DFT results

tetragonal BaO2 (space group I4/mmm) / HSE06 hybrid DFT (remark: doubtful: it includes the strain energy of another functional's geometry) / energy of formation: -1.91 eV/atom; vs observed: formation enthalpy -629.7 kJ/mol, or -2.175 eV/atom (298 K)
Ta$_3$Mo$_2$ intermetallic (space group I4/mmm, #139) / r2SCAN meta-GGA / energy of formation: -0.17 eV/atom
Sr2IrCoSi2 (space group P-4m2) / DFT (PBEsol) / energy of formation: -0.63 eV/atom
GeZr$_3$C$_3$Sn (space group Amm2, #38) / DFT (PBEsol) / energy of formation: 0.29 eV/atom